Computed values

KCu3O2 in No. 166, on the lattice of AgCu3O2 by GGA-PBEsol (remark: doubtful) -> mean distance d_avg of the 2 nearest atoms from the K site 2.309 Å